First-principles data

According to the study of a defect (r2SCAN, along one configuration coordinate), a Lu_Pa center in monoclinic lithium protactinium sulfide Li3PaS4 in P2/c has a full width at half maximum of the defect emission at room temperature of 0.46 eV and a Huang-Rhys factor of the defect of 20.7.

At the the study of a defect (r2SCAN, along one configuration coordinate) level, a Rb_Sr center in tetragonal strontium hafnium oxide Sr2HfO4 in P4_2/ncm shows a full width at half maximum of the defect emission at room temperature of 0.72 eV and a Huang-Rhys factor of the defect of 29.5.

According to the study of a defect (r2SCAN, along one configuration coordinate), a vanadium-for-Nb substitution in rhombohedral lithium tantalum niobium oxide Li8TaNb7O24 in R3 has a full width at half maximum of the defect emission at room temperature of 0.71 eV and a Huang-Rhys factor of the defect of 14.9.

According to the study of a defect (r2SCAN, along one configuration coordinate), a Cr_Ge center in tetragonal magnesium germanium diphosphide (MgGeP2) in I-42d has a full width at half maximum of the defect emission at room temperature of 0.27 eV and a Huang-Rhys factor of the defect of 7.1.

At the the study of a defect (r2SCAN+rVV10, along one configuration coordinate) level, a Fe_C center in rhombohedral C60 polymer (carbon) shows a full width at half maximum of the defect emission at room temperature of 0.26 eV and a Huang-Rhys factor of the defect of 1.4.

According to the study of a defect (r2SCAN, along one configuration coordinate), a Co_Al center in triclinic Al17 N3 O21 in P1 has a full width at half maximum of the defect emission at room temperature of 0.74 eV and a Huang-Rhys factor of the defect of 14.2.

According to the study of a defect (r2SCAN+rVV10, along one configuration coordinate), a Sn_Te center in cubic cadmium zinc telluride Cd7ZnTe8 in F-43m has a full width at half maximum of the defect emission at room temperature of 0.28 eV and a Huang-Rhys factor of the defect of 26.6.

According to the study of a defect (r2SCAN+rVV10, along one configuration coordinate), a vanadium-for-Si substitution in monoclinic Ag2 Hg1 Se2 Si1 Te2 in C2 has a full width at half maximum of the defect emission at room temperature of 0.24 eV and a Huang-Rhys factor of the defect of 10.2.

At the the study of a defect (r2SCAN, along one configuration coordinate) level, a vanadium-for-Hf substitution in scheelite-type hafnium germanate shows a full width at half maximum of the defect emission at room temperature of 0.62 eV and a Huang-Rhys factor of the defect of 11.5.

At the the study of a defect (r2SCAN, along one configuration coordinate) level, an Ag_Zn center in hexagonal zinc molybdenum oxide Zn2Mo3O8 in P6_3mc shows a full width at half maximum of the defect emission at room temperature of 0.37 eV and a Huang-Rhys factor of the defect of 7.4.

At the the study of a defect (r2SCAN, along one configuration coordinate) level, a Cu_Mg center in cubic magnesium cadmium sulfide Mg3CdS4 in P-43m shows a full width at half maximum of the defect emission at room temperature of 0.33 eV and a Huang-Rhys factor of the defect of 9.7.

At the the study of a defect (r2SCAN, along one configuration coordinate) level, Sn on N's site in ScAl3N4 in Cm shows a full width at half maximum of the defect emission at room temperature of 0.49 eV and a Huang-Rhys factor of the defect of 7.1.

At the the study of a defect (r2SCAN+rVV10, along one configuration coordinate) level, a Cr_Pt center in CdI2-type platinic oxide shows a full width at half maximum of the defect emission at room temperature of 0.28 eV and a Huang-Rhys factor of the defect of 2.5.

At the the study of a defect (r2SCAN, along one configuration coordinate) level, a Mg_In center in cubic Ge1 In4 S4 in Pa-3 shows a full width at half maximum of the defect emission at room temperature of 0.43 eV and a Huang-Rhys factor of the defect of 27.0.

At the the study of a defect (r2SCAN, along one configuration coordinate) level, a Fe_Mn center in 8-manganese tetraphosphide in C2/c shows a full width at half maximum of the defect emission at room temperature of 0.34 eV and a Huang-Rhys factor of the defect of 12.0.

At the the study of a defect (r2SCAN+rVV10, along one configuration coordinate) level, a Cu_In center in tetragonal silver magnesium indium telluride AgMg2InTe4 in I-42m shows a full width at half maximum of the defect emission at room temperature of 0.19 eV.

At the the study of a defect (r2SCAN, along one configuration coordinate) level, Mg on Al's site in KAlO2 in Pbca shows a full width at half maximum of the defect emission at room temperature of 0.72 eV and a Huang-Rhys factor of the defect of 18.6.

According to the study of a defect (r2SCAN, along one configuration coordinate), Fe on Si's site in alpha-quartz SiO2 in P3221 has a full width at half maximum of the defect emission at room temperature of 0.86 eV and a Huang-Rhys factor of the defect of 12.0.

At the the study of a defect (r2SCAN, along one configuration coordinate) level, a Cr_Al center in YAM (yttrium aluminium monoclinic) shows a full width at half maximum of the defect emission at room temperature of 0.81 eV and a Huang-Rhys factor of the defect of 23.3.

At the the study of a defect (r2SCAN, along one configuration coordinate) level, a Mo_Cu center in monoclinic Cu2 Ge1 S3 Te1 Zn1 in Cm shows a full width at half maximum of the defect emission at room temperature of 0.28 eV and a Huang-Rhys factor of the defect of 11.8.

At the the study of a defect (r2SCAN, along one configuration coordinate) level, Sb on Se's site in Ag2Ga2Se3S in C2 shows a full width at half maximum of the defect emission at room temperature of 0.23 eV and a Huang-Rhys factor of the defect of 7.7.

According to the study of a defect (r2SCAN, along one configuration coordinate), a N_O center in monoclinic tellurium pentoxide (Te2O5) in P2_1 has a full width at half maximum of the defect emission at room temperature of 0.62 eV and a Huang-Rhys factor of the defect of 13.8.

At the the study of a defect (r2SCAN, along one configuration coordinate) level, Co on Al's site in GaAl3P4 in P-43m shows a full width at half maximum of the defect emission at room temperature of 0.31 eV and a Huang-Rhys factor of the defect of 7.7.

At the the study of a defect (r2SCAN+rVV10, along one configuration coordinate) level, an Al_Ge center in orthorhombic Ge4 Se9 in Pca2_1 shows a full width at half maximum of the defect emission at room temperature of 0.36 eV and a Huang-Rhys factor of the defect of 24.2.